DFT results

| compound | symmetry | functional | intraband plasma frequency [eV] | rms electron group velocity at EF [×10⁵ m/s] | product of resistivity and mean free path [×10⁻¹⁶ Ω m²] | smallest intraband plasma frequency [eV] | largest principal plasma frequency [eV] | ρλ product along the best axis [×10⁻¹⁶ Ω m²] |
|---|---|---|---|---|---|---|---|---|
| HfTi5C5 | C2/m | r²SCAN | 3.08 | 3.51 | 19.6 | 2.64 | 3.58 | 15.3 |